When the neutral point defect O_i in tetragonal BaZnGa2Al in I-4m2, #119 (25-atom cell, from the pure elements) is calculated with MACE-MPA-0 (machine-learned potential), the defect formation energy is -3.41 eV.
We ran hybrid DFT (HSE06) on the tetragonal Pd2Al (110) surface in I4/mmm, #139 (14.5 Å film) and found that its calculated band gap is 0.00 eV.
We ran PET-MAD-S 1.6 (machine-learned potential) on monoclinic Cu2CdGeSTe3 in Cm, #8 and found that its Hill shear modulus is 21.63 GPa, its modulus of elasticity (Hill average) is 57.26 GPa, its Poisson's ratio (Voigt–Reuss–Hill average) is 0.324, its aggregate compressional wave velocity VP is 3.797 km s⁻¹, its S-wave velocity of the polycrystalline material is 1.938 km s⁻¹ and its elastic-constant Debye temperature TD is 217.7 K.
When tetragonal K2MgSnS4 in I-42m, #121 is calculated with MACE-MPA-0 (machine-learned potential), the atomic volume is 26.3 Å3/atom.
We ran WC on orthorhombic PbCd3Se2TeS in Fmm2, #42 (remark: doubtful: it includes the strain energy of another functional's geometry) and found that its mixing enthalpy with respect to Pmm2 PbCd3Se2Te2 and Pmm2 PbCd3Se2S2 is -2.806 meV per atom.
We ran DFT (PBEsol) on ZrCoSi in P21/m (remark: without LO-TO splitting) and found that its ω_max(Γ) is 428 1/cm.
When the orthorhombic Sc3Se2S (100) surface in Immm, #71 (3.7 Å film) is calculated with r2SCAN+SOC, the E_vac − EF is 3.19 eV.
We ran r2SCAN+rVV10 on the neutral point defect W_Se (site 2 of 4) in orthorhombic NbWMo2Se8 in Imm2, #44 (24-atom cell) and found that its density of electronic states g(E) within roughly 0.4 eV on either side of the Fermi level is 0.416 states/eV per atom.